ScMnRh2 (space group Fm-3m) was studied in r²SCAN, where its magnetization equals 0.86 T and its spin polarisation at the Fermi level equals 44 %.
UVSe3 (space group Pnma) was studied in r²SCAN, where its magnetization equals 0.52 T.
Fe4Mo (space group No. 139) was studied in r²SCAN, where its magnetization equals 1.76 T and its spin polarisation at the Fermi level equals 5 %.
Within r²SCAN, EuAl4S7 (space group Pmn21) is found to have a magnetization of 0.29 T.
CuFeTi2 (space group No. 225) was studied in r²SCAN, where its magnetization equals 0.082 T and its spin polarisation at the Fermi level equals 7 %.
Within r²SCAN, NiSn2Y2 (space group No. 12) is found to have a magnetization of 0.057 T and a spin polarisation at the Fermi level of 50 %.
Br8K2V3 (space group No. 12) was studied in r2SCAN+U+rVV10, where its magnetization equals 0.089 T.
InTl4Y5 (space group No. 123) was studied in r²SCAN, where its magnetization equals 0.003 T and its spin polarisation at the Fermi level equals -3 %.
LiCa2PuO6 (space group P21/c) was studied in r²SCAN, where its magnetization equals 0.093 T.
CaPu2Br6 (space group C2/m) was studied in r2SCAN+rVV10, where its magnetization equals 0.49 T.
Within r2SCAN+U, K2ScV3F12 (space group R-3m) is found to have a magnetization of 0.32 T and a spin polarisation at the Fermi level of 100 %.
Within r2SCAN+U, CoF6MgSr (space group No. 163) is found to have a magnetization of 0.28 T.
Within r²SCAN, FeCoRuAl (space group F-43m) is found to have a magnetization of 1.11 T and a spin polarisation at the Fermi level of -37 %.
Within r²SCAN, CoFe2Pt2 (space group No. 12) is found to have a magnetization of 1.52 T and a spin polarisation at the Fermi level of -49 %.
Within r2SCAN+rVV10, Sr6AlSb2 (space group P-62m) is found to have a magnetization of 0.034 T and a spin polarisation at the Fermi level of 96 %.
CsCu2Mn3Te6 (space group No. 12) was studied in r2SCAN+rVV10, where its magnetization equals 0.43 T and its spin polarisation at the Fermi level equals 94 %.
Within r²SCAN, Ag2CSc3 (space group No. 65) is found to have a magnetization of 0.11 T and a spin polarisation at the Fermi level of -17 %.
Within r2SCAN+U, Np3O12PtRb2 (space group No. 166) is found to have a magnetization of 0.037 T.
Within r²SCAN, Ca2NiRh4Sb3 (space group P-4m2) is found to have a magnetization of 0.066 T and a spin polarisation at the Fermi level of -7 %.
Within r²SCAN, CuF8HgNa2 (space group No. 2) is found to have a magnetization of 0.073 T.
Within r²SCAN, C2KO6Yb (space group No. 15) is found to have a magnetization of 0.092 T.
Within r²SCAN, Ni3Pt2 (space group No. 2) is found to have a magnetization of 0.59 T and a spin polarisation at the Fermi level of -66 %.
Within r2SCAN+U, F6NiRh (space group No. 149) is found to have a magnetization of 0.38 T.
Within r2SCAN+U, HO5PV (space group No. 2) is found to have a magnetization of 0.14 T.
Within r2SCAN+rVV10, Ga2AmCl8 (space group P2/c) is found to have a magnetization of 0.28 T.
Within r2SCAN+U, CaF8LiPu (space group No. 5) is found to have a magnetization of 0.24 T.
Within r²SCAN, AmPt (space group Cmcm) is found to have a magnetization of 1.67 T and a spin polarisation at the Fermi level of 81 %.
Within r²SCAN, Ti3Ta4W2 (space group P-1) is found to have a magnetization of 0.13 T and a spin polarisation at the Fermi level of 5 %.
Co4GaZr (space group No. 216) was studied in r²SCAN, where its magnetization equals 0.94 T and its spin polarisation at the Fermi level equals -30 %.
Ba6InMg23 (space group No. 225) was studied in r²SCAN, where its magnetization equals 0.020 T and its spin polarisation at the Fermi level equals 11 %.
AlFe8Nb3 (space group No. 160) was studied in r²SCAN, where its magnetization equals 1.16 T and its spin polarisation at the Fermi level equals 28 %.
Within r2SCAN+rVV10, Br6MgPuTl (space group No. 163) is found to have a magnetization of 0.19 T.